Calculations on the (110) surface of rutile WO2 in P42/mnm (7.0 Å film) with PBEsol yield a surface energy γ of 1.62 J m⁻².
With MACE-MPA-0 (machine-learned potential), we obtain for the (110) facet of Pt₃Cu in Pmmm, orthorhombic (6.8 Å thick layer) a surface energy γ of 1.46 J m⁻².
With CHGNet 0.3.0 (machine-learned potential), we obtain for the (112̄0) facet of YAlO₃ (yttrium monoaluminate) in R3̄c, rhombohedral (10.6 Å thick layer) a surface energy γ of 0.97 J m⁻².
With PBEsol, we obtain for the (110) surface of Zr4TaC5 in I4/mmm (4.6 Å film) a surface energy γ of 1.92 J m⁻².
Calculations on the (010) facet of GaAl₂P₂As in Imm2, orthorhombic (17.8 Å thick layer) with PBE+D3(BJ) (remark: doubtful: it includes the strain energy of another functional's geometry) yield a surface energy γ of 1.21 J m⁻².
With PBE, we obtain for the (001) facet of In (indium metal) in Im3̄m, cubic (7.4 Å thick layer) (remark: doubtful: it includes the strain energy of another functional's geometry) a surface energy γ of 0.31 J m⁻². As measured, In (I4/mmm) has a mean surface energy of 0.6 J/m².
Calculations on the (010) facet of ordered NbW₀.₅Mo₀.₅ in Cmm2, orthorhombic (4.6 Å thick layer) with PBEsol (remark: doubtful: it includes the strain energy of another functional's geometry) yield a surface energy γ of 2.99 J m⁻².
Calculations on the (112̄0) facet of TaW₂N₃ in P6̄m2, hexagonal (4.4 Å thick layer) with PBE yield a surface energy γ of 2.20 J m⁻².
With PET-MAD-S 1.6 (machine-learned potential), we obtain for the (001) facet of Rh (metallic rhodium) in Fm3̄m, cubic (20.9 Å thick layer) a surface energy γ of 2.61 J m⁻².
Calculations on the (112̄0) facet of ordered W₀.₅Mo₀.₅N in P3m1, trigonal (5.9 Å thick layer) with PET-MAD-S 1.6 (machine-learned potential) yield a surface energy γ of 1.36 J m⁻².
With PBE, we obtain for the (10-11) surface of CaZn2Sb2 in P-3m1 (6.9 Å film) a surface energy γ of 0.27 J m⁻².
With MACE-MPA-0 (machine-learned potential), we obtain for the (010) surface of PdAuIn4Sb4 in C222 (11.8 Å film) a surface energy γ of 0.30 J m⁻².
With non-SCC DFTB (tight binding), we obtain for the (10-10) surface of SiC in P63/mmc (9.9 Å film) a surface energy γ of 1.44 J m⁻². In experiments on SiC (hexagonal, P63mc), the mean surface energy is 3 J/m².
With PET-MAD-S 1.6 (machine-learned potential), we obtain for the (112̄0) facet of ordered Hf₀.₅Ti₀.₅C in R3̄m, rhombohedral (6.3 Å thick layer) a surface energy γ of 3.73 J m⁻².
Calculations on the (110) facet of SnSi₂ in I4₁/amd, tetragonal (8.7 Å thick layer) with PET-OMAD-S (machine-learned potential) yield a surface energy γ of 1.13 J m⁻².
With SevenNet-l3i5 (machine-learned potential), we obtain for the (110) facet of TiVMnFe in P4mm, tetragonal (6.1 Å thick layer) a surface energy γ of 2.16 J m⁻².
Calculations on the (110) facet of CoFe in Pm3̄m, cubic (7.9 Å thick layer) with PBEsol yield a surface energy γ of 2.63 J m⁻².
Calculations on the (010) facet of orthorhombic barium dichloride (9.3 Å thick layer) with PBE+D3(BJ) (remark: doubtful: it includes the strain energy of another functional's geometry) yield a surface energy γ of 0.39 J m⁻².
With LDA, we obtain for the (101̄0) facet of RbFeMo₂O₈ (rubidium iron molybdate) in P3̄m1, trigonal (14.6 Å thick layer) a surface energy γ of 1.82 J m⁻².
With PBE, we obtain for the (110) facet of ordered InTe₀.₅Se₀.₅ in P4/mmm, tetragonal (9.2 Å thick layer) a surface energy γ of 0.15 J m⁻².
With PBEsol, we obtain for the (010) facet of TaNSe in P2₁/c, monoclinic (5.7 Å thick layer) a surface energy γ of 0.96 J m⁻².
With r2SCAN, we obtain for the (100) facet of SrCu₂O₃ in Cmmm, orthorhombic (3.9 Å thick layer) (remark: doubtful: it includes the strain energy of another functional's geometry) a surface energy γ of 1.04 J m⁻².
Calculations on the (100) surface of In2Al3As5 in I-4m2 (8.3 Å film) with SevenNet-l3i5 (machine-learned potential) yield a surface energy γ of 0.54 J m⁻².
With PBE, we obtain for the (11-20) surface of NiFe in R-3m (7.4 Å film) (remark: doubtful: it includes the strain energy of another functional's geometry) a surface energy γ of 2.60 J m⁻².